Computed values

compound	space group	theory	result
Cd3Te2Cl2	I213	AM05	mean electronic relative permittivity 6.247; long-wavelength refractive index (mean over directions) 2.499; birefringence (extraordinary less ordinary index) 0.000
Mg2Zr2Au2AgZn	P-4m2	DFT-PBEsol	elastic constant C33 141.2 GPa; elastic constant C44 69.17 GPa; Poisson's ratio (Hill average) 0.334; longitudinal speed of sound in a polycrystal 4.330 km/s; transverse speed of sound in a polycrystal 2.162 km/s; elastic Debye temperature 275.4 K